Calculated properties

Q: What does transition-state theory on optB88-vdW//r2SCAN+rVV10 (no better than guessing on published processes) give for the initial uptake of (1-ethyl-1,4-cyclohexadiene)(ethylbenzene)ruthenium with no inhibitor on oxidised Co versus amorphous SiO$_{2}$ pair: wurtzite CoO(0001) (5.7 bridging OH nm⁻²) against SiO$_{2}$ with 4.1 OH nm⁻² (precursor at 10 Pa) (remark: r2SCAN+rVV10 missed its lab check on sticking probabilities; first steps on ideal surfaces, not a film's selectivity; one patch of a glass that a learned potential made; the reference surface relaxed to a lower form; the slab has a lower form; this approach missed its lab check on selectivity; this method nearly closes the oxide's gap; uptake on SiO2 is rough; uptake on oxidised Co may be too low)?
A: The log₁₀(r(oxidised Co)/r(SiO$_{2}$)), T = 150 °C is -3.9.